the cleavage of the Ge-H bond of GeH(SiH3)2-H (a cluster model of SiGe) by F⁻ with NH4⁺ in aqueous solution (1 M pre-complexed etchant, +3 explicit H2O, direct reaction, no adduct formed) was studied in LC-ωPBE-D3(BJ)/SMD//B3LYP-D4 (remark: this method missed its lab check), where its G(reactant complex) − G(separated reactants) at 25 °C equals 29.9 kJ/mol, its Gibbs energy of the transition state relative to the separated reactants (Ge-F forms, Ge-N forms, Ge-H breaks and H transfer, 25 °C) equals 154.7 kJ/mol and its ΔG(separated reactants → product complex) at 25 °C equals 60.6 kJ/mol. Within LC-ωPBE-D3(BJ)/SMD//B3LYP-D4, the HF2⁻/NH4⁺ etching of the Ge-H bond of the GeH(SiH3)2-H cluster (model for SiGe) in water (1 M pre-complexed etchant, +3 explicit H2O, direct reaction, no adduct formed) (remark: this method missed its lab check) is found to have a G(reactant complex) − G(separated reactants) at 25 °C of 24.6 kJ/mol, a Gibbs energy of activation Δ‡G from separated reactants (germanium–fluorine bond formation, germanium–hydrogen bond cleavage and hydrogen transfer, T = 25 °C) of 138.7 kJ/mol and a ΔG(separated reactants → product complex) at 25 °C of 27.1 kJ/mol. the aqueous cleavage of the Si-Si bond of Si(OH)2-Si on an edge of a ten-atom cage cut from silicon and capped with H, as on a (100) face (a cluster model of silicon) by acid hydrolysis with H3O⁺ (1 M etchant, +3 explicit H2O, direct reaction, no adduct formed) was studied in ωB97M-V/C-PCM//B3LYP-D4 (remark: this method missed its lab check; probably too high, as the hydronium must stay beside the bond), where its G(reactant complex) − G(separated reactants) at 25 °C equals 36.0 kJ/mol, its Gibbs energy of activation Δ‡G at 25 °C for step 1 (silicon–oxygen bond formation, silicon–silicon bond cleavage and hydrogen transfer) referenced to the separated reactants equals 141.3 kJ/mol, its G_rel of the intermediate after bond scission and attachment of a new group to the center (25 °C, reference: separated reactants) equals 138.5 kJ/mol and its ΔG(separated reactants → product complex) at 25 °C equals -47.8 kJ/mol. the HF2⁻/NH4⁺-driven aqueous cleavage of the Si-N bond in the SiO_xN_y model cluster Si(OSiH3)(NH2)2-NHSiH3 (3 extra explicit H2O, [preassociated etchant] = 1 M, associative mechanism) was studied in PBE0-D3(BJ)/SMD//B3LYP-D4 (remark: this method missed its lab check), where its G(reactant complex) − G(separated reactants) at 25 °C equals 15.5 kJ/mol, its Gibbs free energy change at 25 °C from the separated reactants to transition state 1 (Si-F bond-forming step) equals 24.8 kJ/mol, its free energy of intermediate 1 (adduct) at 25 °C with respect to the separated reactants equals -33.4 kJ/mol, its Gibbs free energy change from the isolated reactants to the second transition state (involving 2 H transfers) at 25 °C equals -7.0 kJ/mol, its ΔG of the second intermediate vs. separated reactants (adduct, 25 °C) equals -28.0 kJ/mol and its TS3 free energy referenced to the free reactants (Si-F bond making, 25 °C) equals 1.9 kJ/mol. Within LC-ωPBE-D3(BJ)/SMD//B3LYP-D4, the aqueous oxidation of the Si-H bond of Si(OSiH3)(SiH3)2-H (a cluster model of silicon's native oxide) by H2O2 with HCl (3 further explicit waters, etchant at 1 mol/L, its parts already together, multistep oxidation) (remark: this method missed its lab check) is found to have a G(reactant complex) − G(separated reactants) at 25 °C of 29.5 kJ/mol, a relative Gibbs energy of the intermediate adduct (25 °C, separated reactants taken as zero) of 109.4 kJ/mol, a G_rel of TS2 (H–O formation + Si–H scission + O–O scission + H transfer, 25 °C, zero at isolated reactants) of 128.0 kJ/mol and a ΔG(separated reactants → product complex) at 25 °C of -427.2 kJ/mol. the aqueous cleavage of the Si-N bond of Si(NH2)2(OH)-NH2 (a cluster model of silicon nitride) by HF with HCl (3 further explicit waters, etchant at 1 mol/L, its parts already together, associative path) was studied in ωB97M-V/C-PCM//B3LYP-D4 (remark: this method missed its lab check), where its G(reactant complex) − G(separated reactants) at 25 °C equals -39.8 kJ/mol, its Gibbs free energy change at 25 °C from the separated reactants to transition state 1 (Si-O bond-forming step) equals -34.5 kJ/mol, its free energy of intermediate 1 (adduct) at 25 °C with respect to the separated reactants equals -67.6 kJ/mol, its Gibbs free energy change from the isolated reactants to the second transition state (involving 2 H transfers) at 25 °C equals -47.2 kJ/mol, its ΔG of the second intermediate vs. separated reactants (adduct, 25 °C) equals -103.4 kJ/mol and its Gibbs free energy of TS3 (2 H transfers) relative to the separated reactants at 25 °C equals -81.9 kJ/mol. the HF-containing peracetic acid (aq) oxidation of the Ge-Si bond of Ge(SiH3)2(OH)-SiH3 (SiGe cluster model) (3 additional explicit water molecules, 1 M preassociated etchant, single-step oxidation) was studied in PBE0-D3(BJ)/SMD//B3LYP-D4 (remark: this method missed its lab check), where its G(reactant complex) − G(separated reactants) at 25 °C equals 16.9 kJ/mol, its Gibbs free energy of activation from the separated reactants, Ge–O and Si–O forming, Ge–Si and O–O breaking, H transferred, T = 25 °C equals 63.8 kJ/mol and its ΔG(separated reactants → product complex) at 25 °C equals -414.0 kJ/mol. the HF-promoted aqueous-phase hydrolysis of the Si-O linkage in the Si(OH)2F-OSi(OH)3 cluster representing SiO2 (explicit solvation by 3 further H2O, 1 mol dm⁻³ etchant, by an associative mechanism) was studied in PBE0-D3(BJ)/SMD//B3LYP-D4 (remark: this method missed its lab check), where its G(reactant complex) − G(separated reactants) at 25 °C equals 4.5 kJ/mol, its Gibbs energy of activation for TS1 measured from the separated reactants (Si-O formation and H transfer, 25 °C) equals 55.5 kJ/mol, its free energy of intermediate 1 (adduct) at 25 °C with respect to the separated reactants equals 43.1 kJ/mol, its relative Gibbs energy of TS2 (hydrogen transfer, 25 °C, separated reactants as zero) equals 55.9 kJ/mol, its ΔG of the second intermediate vs. separated reactants (adduct, 25 °C) equals 54.5 kJ/mol and its free energy at 25 °C of the third activated complex (cleavage of the Si-O bond) with the separated reactants taken as zero equals 58.5 kJ/mol. Within LC-ωPBE-D3(BJ)/SMD//B3LYP-D4, the HF-containing peracetic acid (aq) oxidation of the Ge-Si bond of GeH2(OH)-SiH3 (SiGe cluster model) (1 mol dm⁻³ preassociated etchant, 3 further water molecules treated explicitly, oxidation in more than one elementary step) (remark: this method missed its lab check) is found to have a G(reactant complex) − G(separated reactants) at 25 °C of 16.3 kJ/mol, a Gibbs free energy change at 25 °C from the separated reactants to transition state 1 (Si-O bond-forming step) of 89.7 kJ/mol, a relative Gibbs energy of the intermediate (bond unbroken, 25 °C, separated reactants = 0) of 67.6 kJ/mol, a Gibbs energy of the second transition state relative to the separated reactants (Ge-O forms, Ge-Si breaks, O-O breaks and 3 H transfers, 25 °C) of 105.7 kJ/mol and a ΔG(separated reactants → product complex) at 25 °C of -434.7 kJ/mol. Within LC-ωPBE-D3(BJ)/SMD//B3LYP-D4, hydrolysis by water of the Si-Si bond of Si(OH)3-Si(OH)3 in aqueous solution (cluster model of silicon) (in neat water with 3 additional explicit waters, associative route) (remark: this method missed its lab check) is found to have a G(reactant complex) − G(separated reactants) at 25 °C of 14.1 kJ/mol, a free energy of intermediate 1 (adduct) at 25 °C with respect to the separated reactants of 87.4 kJ/mol, a Gibbs energy change from the separated reactants to transition state 2 (Si–Si bond scission) at 25 °C of 123.9 kJ/mol, a Gibbs free energy of the second intermediate (bond cleaved, new group on the central atom) relative to the separated reactants at 25 °C of 83.6 kJ/mol, a Gibbs free energy of TS3 (3 H transfers) relative to the separated reactants at 25 °C of 105.0 kJ/mol and a ΔG(separated reactants → product complex) at 25 °C of -110.6 kJ/mol. the oxidation of the Si-Si bond in the silicon cluster model Si(OH)3-SiH2SiH3 by H2O2 in aqueous solution (3 more waters included explicitly, 1 mol dm⁻³ etchant, oxidation proceeds stepwise) was studied in r2SCAN-D4/SMD//B3LYP-D4 (remark: this method missed its lab check), where its G(reactant complex) − G(separated reactants) at 25 °C equals 12.6 kJ/mol, its Gibbs energy of activation for TS1 measured from the separated reactants (Si-O formation and H transfer, 25 °C) equals 54.7 kJ/mol, its relative Gibbs energy of the intermediate adduct (25 °C, separated reactants taken as zero) equals 49.8 kJ/mol, its ΔG‡ of TS2 for Si–O formation with Si–Si cleavage, O–O cleavage and H transfer at 25 °C, measured from the separated reactants equals 49.2 kJ/mol and its ΔG(separated reactants → product complex) at 25 °C equals -520.2 kJ/mol. the oxidation of the Si-H bond of SiH3-H by H2O2 in aqueous NH3 (1 mol dm⁻³ preassociated etchant, 3 further water molecules treated explicitly, oxidation in more than one elementary step) was studied in r2SCAN-D4/SMD//B3LYP-D4 (remark: this method missed its lab check), where its G(reactant complex) − G(separated reactants) at 25 °C equals 25.3 kJ/mol, its Gibbs free energy change at 25 °C from the separated reactants to transition state 1 (Si-O bond-forming step) equals 53.3 kJ/mol, its relative Gibbs energy of the intermediate adduct (25 °C, separated reactants taken as zero) equals 48.8 kJ/mol, its G_rel of TS2 (H–O formation + Si–H scission + O–O scission + H transfer, 25 °C, zero at isolated reactants) equals 65.0 kJ/mol and its ΔG(separated reactants → product complex) at 25 °C equals -398.5 kJ/mol. the aqueous cleavage of the Ge-Ge bond of GeH(OH)2-GeH3 (a cluster model of germanium) by water (helped by H3PO4) (3 further explicit waters, etchant at 1 mol/L, direct path with no adduct) was studied in PBE0-D3(BJ)/SMD//B3LYP-D4 (remark: this method missed its lab check), where its G(reactant complex) − G(separated reactants) at 25 °C equals 6.7 kJ/mol, its Gibbs energy of activation Δ‡G at 25 °C for step 1 (germanium–oxygen bond formation, germanium–germanium bond cleavage and hydrogen transfer) referenced to the separated reactants equals 145.9 kJ/mol, its G_rel of the intermediate after bond scission and attachment of a new group to the center (25 °C, reference: separated reactants) equals 136.9 kJ/mol, its Gibbs free energy change from the isolated reactants to the second transition state (involving 2 H transfers) at 25 °C equals 134.6 kJ/mol and its ΔG(separated reactants → product complex) at 25 °C equals 19.8 kJ/mol. Within ωB97M-V/SMD//B3LYP-D4, the oxidation of the Ge–Si bond in Ge(OH)3-SiH3 (a cluster model of SiGe) by aqueous H2O2 in the presence of HCl (1 mol dm⁻³ preassociated etchant, 3 further water molecules treated explicitly, oxidation in more than one elementary step) (remark: this method missed its lab check) is found to have a G(reactant complex) − G(separated reactants) at 25 °C of 9.3 kJ/mol, a Gibbs energy of the first intermediate relative to the separated reactants (with the bond broken and nothing in its place, 25 °C) of -31.7 kJ/mol, a free energy of the second transition state (Si-O bond formation with 2 hydrogen transfers) with respect to the isolated reactants at 25 °C of 4.8 kJ/mol, a ΔG(separated reactants → intermediate 2) at 25 °C (bond cleavage with no replacement) of -21.7 kJ/mol, a ΔG_IM3 relative to the separated reactants, broken bond left unreplaced, 25 °C of -39.3 kJ/mol and a Gibbs energy of the fourth transition state relative to the separated reactants (Ge-O forms, O-O breaks and 2 H transfers, 25 °C) of 36.7 kJ/mol. Within DLPNO-CCSD(T)/CBS//B3LYP-D4 plus ωB97M-V/SMD solvation, aqueous-phase Ge–H bond breaking induced by NH2O⁻ in the GeH2(SiH3)–H cluster representing SiGe (explicit solvation by 3 further H2O, 1 mol dm⁻³ etchant, by an associative mechanism) (remark: this method missed its lab check) is found to have a G(reactant complex) − G(separated reactants) at 25 °C of 32.1 kJ/mol, a relative Gibbs energy of the intermediate adduct (25 °C, separated reactants taken as zero) of 91.7 kJ/mol, a Gibbs energy change from the separated reactants to transition state 2 (Ge–H bond scission accompanied by hydrogen transfer) at 25 °C of 137.0 kJ/mol and a ΔG(separated reactants → product complex) at 25 °C of 32.2 kJ/mol. Within LC-ωPBE-D3(BJ)/SMD//B3LYP-D4, the aqueous oxidation of the Ge-Si bond of GeH(SiH3)(OH)-SiH3 (a cluster model of SiGe) by H2SO5 (3 further explicit waters, etchant at 1 mol/L, its parts already together, one-step oxidation) (remark: this method missed its lab check) is found to have a G(reactant complex) − G(separated reactants) at 25 °C of 7.7 kJ/mol, a transition-state Gibbs free energy relative to separated reactants, Ge-O and Si-O formation, Ge-Si and O-O cleavage and 3 H transfers at 25 °C of 95.8 kJ/mol and a ΔG(separated reactants → product complex) at 25 °C of -448.4 kJ/mol.